{"formula": "Lu4Hf3O12", "sg": "P-1", "xc": "r²SCAN", "O rms displacement ⟨u²⟩^(1/2) per Cartesian component at 0 K [pm]": 5.3, "O rms displacement ⟨u²⟩^(1/2) per Cartesian component at 300 K [pm]": 7.5, "Lu rms displacement ⟨u²⟩^(1/2) per Cartesian component at 0 K [pm]": 2.9, "Lu rms displacement ⟨u²⟩^(1/2) per Cartesian component at 300 K [pm]": 6.3, "Hf rms displacement ⟨u²⟩^(1/2) per Cartesian component at 0 K [pm]": 2.7, "Hf rms displacement ⟨u²⟩^(1/2) per Cartesian component at 300 K [pm]": 5.8}
{"formula": "orthorhombic sodium triniobate (NaNb3O8)", "sg": "Ibam", "case": "hole-type charge carriers", "xc": "HSE06 + SOC", "Seebeck coefficient at 300 K and a carrier concentration of 1e+18 cm⁻³ [μV K⁻¹]": 695, "Seebeck coefficient at 300 K and a carrier concentration of 1e+19 cm⁻³ [μV K⁻¹]": 496, "Seebeck coefficient at 300 K and a carrier concentration of 1e+20 cm⁻³ [μV K⁻¹]": 298, "Seebeck coefficient at 300 K and a carrier concentration of 1e+21 cm⁻³ [μV K⁻¹]": 101}
{"formula": "trigonal SrPtTeO6", "sg": "P312", "case": "evaluated at temperature T = 300 K", "xc": "r²SCAN", "lattice thermal conductivity κL in the a direction [W/(m·K)]": 13, "b-direction phonon thermal conductivity kph [W/(m·K)]": 13, "lattice thermal conductivity along the c axis [W/(m·K)]": 4.4}
{"formula": "monoclinic magnesium sesquicarbide (Mg2C3)", "sg": "C2/m", "xc": "r²SCAN", "average phonon frequency of the Mg atoms [cm⁻¹]": 264, "average phonon frequency of the C atoms [cm⁻¹]": 660}
{"formula": "tetragonal Tl2CdSnTe4", "sg": "I-42m", "case": "hole-type charge carriers", "xc": "r2SCAN + SOC", "remark": "The undoped crystal's own electrons and holes change the coefficient by 10 μV/K or more up to 10¹⁸ per cm³ at 600 K and up to 10¹⁹ at 900 K, and the second set's often at heavier doping and lower temperature too. Those values, of which some even have their sign reversed, hang on the gap, and on giving electrons and holes the same relaxation time. r2SCAN usually makes a gap too narrow. HSE06 gives these bands a gap of 0.68 eV", "(PF/τ)_max (300 K, abs(S) ≥ 100 μV/K) [×10¹⁰ W/(m K² s)]": 3.3, "(PF/τ)_max (600 K, abs(S) ≥ 100 μV/K) [×10¹⁰ W/(m K² s)]": 8.2, "(PF/τ)_max (900 K, abs(S) ≥ 100 μV/K) [×10¹⁰ W/(m K² s)]": 16}
{"formula": "monoclinic SrZnAs2O7", "sg": "P21/c", "case": "evaluated at temperature T = 600 K", "xc": "r²SCAN", "third-order anharmonic force in classically sampled thermal configurations as a percent of the harmonic force": 22, "four-phonon percentage of the total scattering rate of heat-carrying phonons": 13, "percent of lattice heat conduction due to interband phonon tunneling": 40}
{"formula": "hexagonal La3AgSiSe7", "sg": "P63", "xc": "r²SCAN", "one-dimensional rms displacement of Ag atoms at 298 K [Å]": 0.125, "one-dimensional rms displacement of La atoms at 298 K [Å]": 0.094, "one-dimensional rms displacement of Si atoms at 298 K [Å]": 0.090, "one-dimensional rms displacement of Se atoms at 298 K [Å]": 0.097}
{"formula": "monoclinic zinc diarsenide", "case": "hole-type charge carriers", "xc": "r2SCAN + SOC", "remark": "The undoped crystal's own electrons and holes change the coefficient by 10 μV/K or more up to 10¹⁸ per cm³ at 600 K and up to 10¹⁹ at 900 K, and the second set's often at heavier doping and lower temperature too. Those values hang on the gap, and on giving electrons and holes the same relaxation time. r2SCAN usually makes a gap too narrow. HSE06 gives these bands a gap of 0.91 eV", "Seebeck coefficient at 900 K and a carrier concentration of 1e+18 cm⁻³ [μV K⁻¹]": 55, "Seebeck coefficient at 900 K and a carrier concentration of 1e+19 cm⁻³ [μV K⁻¹]": 358, "Seebeck coefficient at 900 K and a carrier concentration of 1e+20 cm⁻³ [μV K⁻¹]": 218, "Seebeck coefficient at 900 K and a carrier concentration of 1e+21 cm⁻³ [μV K⁻¹]": 74}
{"formula": "monoclinic Ca2AgScTe4", "sg": "P2/m", "xc": "r2SCAN + SOC", "remark": "The undoped crystal's own electrons and holes change the coefficient by 10 μV/K or more up to 10¹⁹ per cm³ at 600 K and up to 10²⁰ at 900 K, and the second set's often at heavier doping and lower temperature too. Those values, of which some even have their sign reversed, hang on the gap, and on giving electrons and holes the same relaxation time. r2SCAN usually makes a gap too narrow. HSE06 gives these bands a gap of 0.77 eV", "intrinsic conductivity per unit relaxation time (σ/τ) along the best-conducting principal axis at T = 300 K [×10¹⁸ per Ω m s]": 0.0075, "intrinsic conductivity per unit relaxation time (σ/τ) along the best-conducting principal axis at T = 600 K [×10¹⁸ per Ω m s]": 0.45, "intrinsic conductivity per unit relaxation time (σ/τ) along the best-conducting principal axis at T = 900 K [×10¹⁸ per Ω m s]": 2.1, "σ2/τ (undoped, 300 K) [×10¹⁸ per Ω m s]": 0.0038, "σ2/τ (undoped, 600 K) [×10¹⁸ per Ω m s]": 0.23, "σ2/τ (undoped, 900 K) [×10¹⁸ per Ω m s]": 1.1}
{"formula": "monoclinic Cu2ZrSe3", "sg": "C2/m", "case": "electron transport", "xc": "HSE06 + SOC", "Seebeck coefficient at 900 K and a carrier concentration of 1e+18 cm⁻³ [μV K⁻¹]": -586, "Seebeck coefficient at 900 K and a carrier concentration of 1e+19 cm⁻³ [μV K⁻¹]": -437, "Seebeck coefficient at 900 K and a carrier concentration of 1e+20 cm⁻³ [μV K⁻¹]": -243, "Seebeck coefficient at 900 K and a carrier concentration of 1e+21 cm⁻³ [μV K⁻¹]": -67}
{"formula": "monoclinic Sr2PdHfO6", "sg": "P21/c", "xc": "HSE06", "ε_inf": 5.32, "refr. index": 2.31, "n_max − n_min": 0.006, "reflectance R (hν < Eg)": 0.156, "electronic polarizability αe [Å³ per formula unit]": 18.1}
{"formula": "Ni2VO3(PO4)", "sg": "Cm", "case": "at 600 K", "xc": "r2SCAN+U", "lattice thermal conductivity κL in the a direction [W/(m·K)]": 2.1, "b-direction phonon thermal conductivity kph [W/(m·K)]": 1.9, "lattice thermal conductivity along the c axis [W/(m·K)]": 2.1}
{"formula": "tetragonal ordered Ga0.5Al0.5N", "sg": "I-42d", "case": "electron transport", "xc": "HSE06 + SOC", "(PF/τ)_max (300 K) [×10¹⁰ W/(m K² s)]": 5.5, "(PF/τ)_max (600 K) [×10¹⁰ W/(m K² s)]": 19, "(PF/τ)_max (900 K) [×10¹⁰ W/(m K² s)]": 39}
{"formula": "hexagonal Ca3BN3", "sg": "P63/m", "xc": "r²SCAN", "highest phonon frequency ω_max [cm⁻¹]": 948, "frequency of the uppermost LO branch as q → 0 [cm⁻¹]": 948, "mean vibrational frequency [cm⁻¹]": 406, "equivalent Debye temperature for the first phonon frequency moment [K]": 778, "widest phononic band gap [cm⁻¹]": 122, "vibrational zero-point energy [meV atom⁻¹]": 75.4}
{"formula": "rhombohedral Zn2MnAl3S8", "sg": "R-3m", "case": "evaluated at temperature T = 600 K", "xc": "r²SCAN", "remark": "metallic, and in good metals electrons carry most of the heat; the lattice part leaves out scattering by electrons, so may be too high", "κL [W/(m·K)]": 4.2, "isotopically pure κph [W/(m·K)]": 4.2, "lattice thermal conductivity at a grain size of 100 nm [W/(m·K)]": 3.0, "thermal diffusivity of the lattice [mm²/s]": 1.9, "CV/V [MJ/(m³ K)]": 2.22, "heat-capacity-weighted mean anharmonic linewidth relative to frequency (%)": 3.8}
{"formula": "trigonal YInSe3", "sg": "P3m1", "case": "evaluated at temperature T = 600 K", "xc": "r2SCAN+rVV10", "lattice thermal conductivity κL in the a direction [W/(m·K)]": 3.6, "b-direction phonon thermal conductivity kph [W/(m·K)]": 3.6, "lattice thermal conductivity along the c axis [W/(m·K)]": 0.64}
{"formula": "tetragonal NaCuSe", "sg": "P4/nmm", "xc": "HSE06 + SOC", "a-axis electrical conductivity per relaxation time σ/τ of the undoped material at 600 K [×10¹⁸ per Ω m s]": 5.6e-05, "a-axis electrical conductivity per relaxation time σ/τ of the undoped material at 900 K [×10¹⁸ per Ω m s]": 0.0050, "ratio of c-axis electrical conductivity to relaxation time at 600 K without doping [×10¹⁸ per Ω m s]": 4.4e-05, "ratio of c-axis electrical conductivity to relaxation time at 900 K without doping [×10¹⁸ per Ω m s]": 0.0039}
{"formula": "pyrite-type nickel diarsenide", "sg": "Pa-3", "expt.": "NiAs2 (β, rammelsbergite, marcasite type, Pnnm): band gap 0.05 eV (ceramic, approximate thermal gap from 400-500 K data, sintered sample, resistivity versus temperature)", "xc": "r²SCAN", "calculated band gap [eV]": 0.00}
{"formula": "orthorhombic selenium (Se)", "sg": "C2221", "xc": "r2SCAN+rVV10 and r2SCAN", "second-order elastic constant C44 [GPa]": 13.7, "second-order elastic constant C55 [GPa]": 3.1, "second-order elastic constant C66 [GPa]": 4.0}
{"formula": "Cu2AuSbS4", "sg": "I-42m", "case": "holes", "xc": "r2SCAN + SOC", "remark": "The undoped crystal's own electrons and holes change the coefficient by 10 μV/K or more up to 10²⁰ per cm³ at 300 K, up to 10²⁰ at 600 K and up to 10²¹ at 900 K, and the second set's often at heavier doping and lower temperature too. Those values hang on the overlap, and on giving electrons and holes the same relaxation time. r2SCAN can close a real gap. HSE06 gives these bands a gap of 0.34 eV", "(PF/τ)_max (300 K, abs(S) ≥ 100 μV/K) [×10¹⁰ W/(m K² s)]": 12}
{"formula": "monoclinic Cu8Fe2O5(PO4)4", "sg": "C2", "xc": "r2SCAN+U and HSE06", "max. thickness-shear k² [%]": 0.3, "maximum effective transverse piezoelectric coefficient e31,f [C m⁻²]": 0.18, "energy harvesting figure of merit in the optimum orientation [GPa]": 0.29}
{"formula": "monoclinic Ba2SnSe2S2", "sg": "P21/m", "case": "hole-type charge carriers", "xc": "r2SCAN + SOC", "(PF/τ)_max (300 K) [×10¹⁰ W/(m K² s)]": 5.5, "(PF/τ)_max (600 K) [×10¹⁰ W/(m K² s)]": 12, "(PF/τ)_max (900 K) [×10¹⁰ W/(m K² s)]": 18}
{"formula": "CsDyS2", "sg": "P63/mmc", "case": "at 300 K", "xc": "r2SCAN+rVV10", "lattice thermal conductivity κL in the a direction [W/(m·K)]": 4.8, "b-direction phonon thermal conductivity kph [W/(m·K)]": 4.8, "lattice thermal conductivity along the c axis [W/(m·K)]": 2.6}
{"formula": "beta-hafnium tetrafluoride", "case": "evaluated at temperature T = 300 K", "xc": "r²SCAN", "median mean free path of heat carriers [nm]": 35, "median phonon group velocity (heat-carrying modes) [km/s]": 3.2, "median heat-carrier lifetime [ps]": 8.9}
{"formula": "α-BeCl2", "sg": "Ibam", "case": "at 600 K", "xc": "r2SCAN+rVV10", "lattice thermal conductivity along the c axis [W/(m·K)]": 5.5}
{"formula": "orthorhombic palladium selenite (PdSeO3)", "sg": "Pnma", "case": "evaluated at temperature T = 300 K", "xc": "r²SCAN", "median speed of the phonons responsible for heat conduction along the hardest heat-flow direction [km/s]": 1.4, "median relaxation time of heat-carrying phonons along the lowest-κ direction [ps]": 19}
{"formula": "orthorhombic Ba3SiS5", "sg": "Pnma", "xc": "r2SCAN+rVV10 and r2SCAN", "frequency of the most intense Raman mode [cm⁻¹]": 421, "percent of the area under the Raman spectrum due to the strongest band": 33, "Raman efficiency of the strongest peak [×10⁻⁹ per cm per sr]": 280, "sum of the scattering efficiencies of all Raman lines [×10⁻⁹ per cm per sr]": 850, "mean optical dielectric constant": 4.79}
{"formula": "GaVO4", "sg": "I-4", "case": "holes", "xc": "r2SCAN + SOC", "remark": "The holes are so heavy that they may hop rather than move in bands, which the calculation assumes", "Seebeck coefficient at 300 K and a carrier concentration of 1e+18 cm⁻³ [μV K⁻¹]": 850, "Seebeck coefficient at 300 K and a carrier concentration of 1e+19 cm⁻³ [μV K⁻¹]": 652, "Seebeck coefficient at 300 K and a carrier concentration of 1e+20 cm⁻³ [μV K⁻¹]": 453, "Seebeck coefficient at 300 K and a carrier concentration of 1e+21 cm⁻³ [μV K⁻¹]": 256}
{"formula": "TbAsO4", "sg": "I41/amd", "case": "electrons", "xc": "HSE06", "(PF/τ)_max (300 K) [×10¹⁰ W/(m K² s)]": 2.7, "(PF/τ)_max (600 K) [×10¹⁰ W/(m K² s)]": 7.6, "(PF/τ)_max (900 K) [×10¹⁰ W/(m K² s)]": 14}
{"formula": "triclinic CuCo2(AsO4)2", "sg": "P-1", "case": "evaluated at temperature T = 600 K", "xc": "r2SCAN+U", "κL [W/(m·K)]": 3.6, "isotopically pure κph [W/(m·K)]": 3.6, "lattice thermal conductivity at a grain size of 100 nm [W/(m·K)]": 2.9, "thermal diffusivity of the lattice [mm²/s]": 1.2, "CV/V [MJ/(m³ K)]": 3.13, "heat-capacity-weighted mean anharmonic linewidth relative to frequency (%)": 4.0}
{"formula": "ZnVO3", "sg": "Pnma", "xc": "r2SCAN+U", "one-dimensional rms displacement of Zn atoms at 298 K [Å]": 0.085, "one-dimensional rms displacement of V atoms at 298 K [Å]": 0.063, "one-dimensional rms displacement of O atoms at 298 K [Å]": 0.075}
{"formula": "monoclinic ordered CuGaTe1.5Se0.5", "sg": "C2", "xc": "r2SCAN+rVV10 and r2SCAN", "max. thickness-shear k² [%]": 0.2, "maximum effective transverse piezoelectric coefficient e31,f [C m⁻²]": 0.12, "energy harvesting figure of merit in the optimum orientation [GPa]": 0.1}